Computed values

NiAs-type PdTe, geometry optimized at the r²SCAN level by r²SCAN with spin–orbit coupling + Boltzmann transport with a constant mean free path (remark: not checked against measurements) -> transverse orbital magnetoresistance Δρ/ρ at Bλ = 100 T nm (averaged over three axes) 2.2 %, transverse orbital magnetoresistance Δρ/ρ at Bλ = 1000 T nm (averaged over three axes) 46 %, orbital contribution to the longitudinal magnetoresistance at Bλ = 100 T nm, averaged over x, y and z 1.3 %, orbital contribution to the longitudinal magnetoresistance at Bλ = 1000 T nm, averaged over x, y and z 22 %
gaseous Ru(chd)(CO)3, name: tricarbonyl(1,3-cyclohexadiene)ruthenium by ωB97M-V without VV10//ωB97X-D3(BJ) (remark: not checked against measurements) -> isotropic static electronic polarizability 21.4 Å^3
the gas-phase reaction cyclo[C(CH3)(SiCl3)CHCHCHCH] → cyclo[C(SiCl3)CHCHCHCH] + CH3 by ωB97M-V//PBE0-D3(BJ) (remark: not checked against measurements) -> ΔHr(T = 298 K) 301.2 kJ/mol
SiMe3(OH) adsorbed on bare anatase TiO2(101), non-dissociative adsorption, θ = 0.86 nm⁻² by r²SCAN+rVV10 -> slab deformation energy 0.24 eV, adsorbate contribution to the deformation energy 0.08 eV, ΔE_int of the deformed adsorbate and slab -1.66 eV, adsorption energy contribution from nonlocal vdW correlation -0.36 eV
amorphous Ga-Zn oxide (Ga:Zn = 1:1), Zn atom (with a share of the trapped electrons; neighbours O at 1.99, 2.02 and 2.02 Å; nearest metal Ga at 2.62 Å; 1.97 Å from the defect) at an O vacancy holding one H (charge -1; as H on metal; the missing O was bonded to 1 Ga and 3 Zn; nearest metals Ga at 1.5 Å, Zn at 1.7 Å, Zn at 1.8 Å, Zn at 2.0 Å and Ga at 3.3 Å) by r2SCAN meta-GGA (remark: not checked against measurements; a learned potential made the glass; metals trap two of the electrons, and in HSE06 such forms are almost never as stable as charge +1; without the cell's charged background, about 0.2 eV higher per unit of positive charge; with the core hole its sign may differ) -> initial-state ΔBE(Zn 1s) vs. the Zn mean in the defect-free film 0.98 eV, ΔEB(Zn 1s, initial state) with respect to the same site in the defect-free cell 0.60 eV
P42/nmc-phase Hf0.75Zr0.25O2 with 4.69% O-site vacancies left uncompensated, cell and ions relaxed to zero stress, single Hf24Zr8O61 SQS cell by HSE06 hybrid DFT (remark: not checked against measurements) -> average ion-clamped dielectric constant ε∞ 5.09
conversion of surface-bound cyclo[C(CHCH)CHCHCHCHCH] to cyclo[C(CHCH)CCHCHCHCH] by O adatoms, with OH* as co-product, on Mo(321) by r²SCAN+rVV10//rev-vdW-DF2 (remark: the same calculation in rev-vdW-DF2 missed its lab check; the barrier may be too low, as DFT didn't follow the whole path; a lower minimum lies just before the saddle) -> activation energy Ea (reference: reactants adsorbed separately) 1.45 eV
MoO2Cl2 on clean Cu(111), non-dissociative adsorption, θ = 1.14 nm⁻² by r²SCAN+rVV10 (remark: partly dissociated, with a bond stretched by over 18%; at best metastable, as a reacted form is lower in r2SCAN+rVV10) -> closest bonding distance of adsorbate Mo to surface Cu 2.46 Å, closest bonding distance of adsorbate Cl to surface Cu 2.35 Å, closest bonding distance of adsorbate O to surface Cu 2.09 Å, largest change in Mo-Cl bond length on adsorption 0.554 Å, largest change in Mo-O bond length on adsorption 0.104 Å